DFT results

Within r2SCAN+rVV10, octafluorocyclobutane adsorbed on AlN(0001), with NH2 on three in four of the top Al atoms and NH3 on the rest (1.00 intact molecules per nm²) (remark: the slab has an unscreened polarization field) is found to have a deformation energy of the surface of 0.01 eV, an adsorbate deformation energy of 0.01 eV, an interaction energy of the strained adsorbate and surface in the distortion/interaction analysis of -0.42 eV and a nonlocal vdW term of the adsorption energy of -0.27 eV.